crystal & space group & system & functional & remark & result \\
\hline
trigonal GeSi$_{35}$C$_{36}$ & P3m1, #156 & - & r²SCAN & - & volume 10.4 Å³ per atom \\
triclinic Cu$_{6}$IrO$_{8}$ & P$\bar{1}$, #2 & - & r²SCAN & - & computed band gap 0.00 eV \\
tetragonal Y$_{3}$O$_{3}$TeI & P4/nmm, #129 & - & r²SCAN & - & energy of formation -3.16 eV per atom \\
tetragonal Mg$_{3}$HfTi$_{5}$O$_{3}$N$_{6}$ & I4mm, #107 & - & r²SCAN & - & computed band gap 0.00 eV \\
rhombohedral MnCu$_{4}$O$_{2}$ & R$\bar{3}$, #148 & - & r²SCAN & the magnetic order is undecided & largest atomic moment 4.06 μB; magnetisation 0.00 T; size of the spin polarisation at Fermi level 0.00 %; lead of parallel spins over the best other order -52 meV per magnetic atom \\
cubic Hf$_{6}$Pd$_{16}$Al$_{7}$ & Fm$\bar{3}$m, #225 & (110) surface & r²SCAN & - & surface energy 1.70 J/m² \\
rhombohedral Cu$_{3}$Zr$_{4}$N$_{4}$S$_{4}$ & R$\bar{3}$m, #166 & - & r²SCAN & - & density 5.51 g/cm³; energy above competing phases 56 meV/atom; cohesive energy 5.72 eV/atom; states at Fermi level 0.37 per eV per atom \\
orthorhombic Mn$_{5}$Co$_{6}$Si & Immm, #71 & - & r²SCAN & - & spin polarisation of the current, negative for the minority spin 100 %; lowest plasma frequency of any direction 2.47 eV; highest plasma frequency of any direction 2.65 eV; resistivity times mean free path 20.0 10⁻¹⁶ Ω m²; resistivity times mean free path, along the best axis 18.8 10⁻¹⁶ Ω m²; resistivity times mean free path, along the worst axis 21.8 10⁻¹⁶ Ω m² \\
tetragonal CuTaWO$_{6}$ & P$\bar{4}$2$_{1}$m, #113 & - & r2SCAN+U & - & energy of formation -2.27 eV per atom \\
triclinic GdHf$_{6}$NbO$_{16}$ & P1, #1 & - & r²SCAN & - & energy of formation -3.66 eV per atom \\
hexagonal Hf$_{2}$GeAs & P6$_{3}$/mmc, #194 & oxygen interstitial defect & r²SCAN & - & binding energy of one added O atom 2.40 eV; volume that one added O atom takes up 8.2 Å³; change of the cell's net moment with one O atom added 0.00 μB \\
trigonal K$_{2}$Hf$_{6}$P$_{3}$Te$_{6}$ & P$\bar{3}$1m, #162 & - & r2SCAN+rVV10 & - & net moment 0.00 μB per atom \\
tetragonal TiTaCo & I4mm, #107 & (110) surface & PBEsol & - & work function 4.25 eV \\
trigonal KSb2SnTi3 & P-3m1 & - & r2SCAN+rVV10 & - & density 5.15 g/cm³; energy above competing phases 94 meV/atom; cohesive energy 3.99 eV/atom; states at Fermi level 0.48 per eV per atom \\
HfTa2C2 & Immm & interstitial He & r²SCAN & - & change of the cell's net moment with one He atom added 0.00 μB \\
orthorhombic TaW$_{3}$B$_{4}$ & Imm2, #44 & - & r²SCAN & - & energy of formation -0.51 eV per atom \\
monoclinic Cs$_{18}$Ti$_{4}$O$_{17}$ & P2$_{1}$/c, #14 & oxygen self-interstitial & r²SCAN & may include the filling of a band & binding energy of one added O atom 0.45 eV \\
triclinic MgRu$_{3}$Os$_{3}$Al$_{2}$Si$_{7}$ & P$\bar{1}$, #2 & - & r2SCAN+rVV10 & - & bulk modulus 210 GPa \\
SrPt3Al2 & P6/mmm & - & r²SCAN & - & bulk modulus 140 GPa \\
trigonal Ti$_{5}$N$_{6}$ & P3, #143 & - & r2SCAN, from the elastic constants & - & longitudinal sound speed of a polycrystal 9.75 km/s; shear sound speed of a polycrystal 5.85 km/s; Debye temperature from the elastic constants 889 K \\
CsCa2La2BiFe2TiO12 & P-1 & - & r²SCAN & - & shear modulus 31 GPa; Young's modulus 76 GPa \\
triclinic AgGa$_{6}$Br$_{6}$Cl$_{5}$ & P1, #1 & - & r²SCAN & - & electronic permittivity by r2SCAN 4.36 \\
orthorhombic La$_{12}$AlGe$_{8}$Si$_{3}$ & Amm2, #38 & - & r²SCAN & - & computed band gap 0.00 eV \\
rhombohedral La$_{2}$Ir$_{5}$Ga$_{2}$ & R$\bar{3}$m, #166 & - & r²SCAN & - & energy of formation -0.76 eV per atom \\